First-principles data

formula  symmetry  system  functional  remark  result
amorphous ternary oxide containing gallium and zinc in a mole ratio of 2 to 1  -  O atom (bonded to 3 Ga; 2.71 Å from the defect) at an O vacancy holding two H (charge 0; as two H on metals; the missing O was bonded to 2 Ga and 1 Zn; nearest metals Ga at 1.7 Å, Ga at 1.9 Å, Zn at 2.0 Å, Zn at 3.0 Å and Ga at 3.1 Å)  DFT (r2SCAN)  such values missed their lab check; a learned potential made the glass  ¹⁷O quadrupole coupling constant (C_Q) 5.25 MHz; quadrupolar asymmetry parameter ηQ 0.18
oxygen vacancy with an added hydrogen atom near the interface of orthorhombic Hf0.5Zr0.5O2(100) deposited on amorphous SiO2  -  1.8 Å from interface 1, on the orthorhombic Hf0.5Zr0.5O2 side  hybrid DFT (HSE06)  one site in one model; this method missed its lab check  ε(+1/-1) above the valence band of orthorhombic-phase Hf0.5Zr0.5O2 4.73 eV
first transition state in the aqueous oxidation of the Si-P bond of SiH2(OH)-PH2 (a cluster model of phosphorus-doped silicon) by H2O2 with F⁻  -  3 further explicit waters, etchant at 1 mol/L, its parts already together, multistep oxidation; at this point: Si-O forms and H transfer  ωB97M-V/SMD//B3LYP-D4  -  Wiberg bond order between the central Si and the leaving P 0.92; IAO atomic charge at the Si centre 1.02 e; IAO charge on the leaving P -0.21 e; WBI(Si–O, forming) 0.30
rhombohedral LAO  R-3c  F(O)–Mg(Al) complex, ground-state configuration in each charge state  hybrid DFT (HSE06)  rough, as the host's stress is far from linear; not checked against measurements  rate of change with pressure of ET − EV for the (+2/+1) level -9 meV/GPa; pressure derivative of the (+2/+1) level depth below the conduction-band minimum 0 meV/GPa
gaseous SnMe3(iPr)  -  name: isopropyltrimethyltin  G0W0@ωB97X-D3(BJ)//ωB97X-D3(BJ)  not checked against measurements  negative of the energy of occupied level 2 relative to vacuum, counted from the highest, degenerate levels grouped 10.0 eV; negative of the energy of occupied level 3 relative to vacuum, counted from the highest, degenerate levels grouped 12.1 eV; negative of the energy of occupied level 4 relative to vacuum, counted from the highest, degenerate levels grouped 12.1 eV; negative of the energy of occupied level 5 relative to vacuum, counted from the highest, degenerate levels grouped 13.7 eV; negative of the energy of occupied level 6 relative to vacuum, counted from the highest, degenerate levels grouped 14.0 eV; negative of the energy of occupied level 7 relative to vacuum, counted from the highest, degenerate levels grouped 14.3 eV
In-Ga-Zn oxide (amorphous, 1:2:1 metal atomic ratio)  -  O atom (bonded to 1 In, 1 Ga and 1 Zn; 3.30 Å from the defect) at an O vacancy (charge +2; the missing O was bonded to 1 In, 1 Ga and 1 Zn; nearest metals Zn at 2.5 Å, In at 2.8 Å, Ga at 2.9 Å, Ga at 3.2 Å and Zn at 3.3 Å)  LAK on r2SCAN geometries  such values missed their lab check; a learned potential made the glass  ¹⁷O quadrupole coupling constant (C_Q) 4.63 MHz
monoclinic zirconium dioxide  -  F(O)–N(O) complex, charge -1, spin 1/2, on the O site with 4 Zr at a mean 2.21 Å and the O site with 3 Zr at a mean 2.09 Å, about C1 symmetry, nucleus: Zr with 7 O at 2.08 to 2.26 Å, 3.24 Å from the atom with the most spin  DD-PBE0 on HSE06 geometries  hardly checked against measurements for such a metal; much of the isotropic part may be the PAW potential's error; the isotropic part is numerically unsure by about 3 MHz; the orbital term is left out, and may be large; the isotropic part lacks core polarization  ⁹¹Zr isotropic hyperfine coupling constant 33.1 MHz
hexagonal germania  -  Au(Ge)  DD-RSH-CAM  -  emission FWHM at room temperature for electron capture in charge state 0 0.68 eV
(101) surface of α-cristobalite SiO2 with 4.9 Q³ silanols/nm²  -  band of the O-H stretch of OH bonded to Hf (the highest in wavenumber of 3 such; one mode per cell) at the reacting site after the step O-Hf(C5H5)(OH)2* + H2O → O-Hf(OH)3* + CpH (earlier: HfCp(NMe2)3 binds at O-H and loses NMe2 as HNMe2, then H2O replaces the grafted group's NMe2 with OH, releasing HNMe2 (twice)), simulation cell of 1.6 nm²  rev-vdW-DF2  not checked against measurements; the product may have lower forms  infrared intensity per cell for polarization perpendicular to the surface 44 km/mol
a (111) superlattice of perovskite SrTiO3 and BaZrO3  -  2 and 2 cation planes in turn, stress-free, space group P1, pseudocubic axes a ≤ b ≤ c, single domain at 0 K and fixed strain  r2SCAN+rVV10 with PBEsol's Born charges and ε∞  this method missed its lab check; functionals disagree on how polar it is; the cell is polar, so this may be a frozen ferroelectric's response; omits the quantum motion that keeps real SrTiO3 non-polar  lowest principal static dielectric constant 116; principal static dielectric constant ε2 (ε1 ≤ ε2 ≤ ε3) 433; highest principal value of the static permittivity tensor 464
wurtzite AlN  P63mc  C on N's site next to Li on Al's site, charge 0, spin 1/2, about Cs symmetry, nucleus: Al with 4 N at 1.86 to 2.04 Å, 3.21 Å from the atom with the most spin, mean of 2 alike  hybrid DFT (HSE06)  this charge is never the stable one  quadrupole coupling constant CQ(²⁷Al) 7.84 MHz; electric field gradient asymmetry parameter 0.79; spin density integrated over the atom's Voronoi cell 0.016 electrons; atomic s spin population ρs (PAW sphere) 0.003 electrons; local p-channel spin population (PAW-sphere projection) 0.007 electrons; Nd↑ − Nd↓ in the atom's PAW sphere 0.002 electrons
orthorhombic antimony triselenide  Pnma  Mo(Sb), Wyckoff position 4c, coordinated by 5 Se at an average distance of 2.84 Å  hybrid DFT (HSE06)  this charge state isn't settled  Mo–Se nearest-neighbour bond length for charge +3 2.25 Å; magnitude of the Mo displacement from its lattice site for defect charge +3 0.72 Å; Mo–Se nearest-neighbour bond length for charge +2 2.25 Å; magnitude of the Mo displacement from its lattice site for defect charge +2 0.77 Å; Mo–Se nearest-neighbour bond length for charge 0 2.48 Å; magnitude of the Mo displacement from its lattice site for defect charge 0 0.24 Å